DFT results

When La3IrIn2 (space group Cmmm, No. 65) is calculated with DFT-r2SCAN, the density of electronic states at ε_F is 0.94 per eV per atom.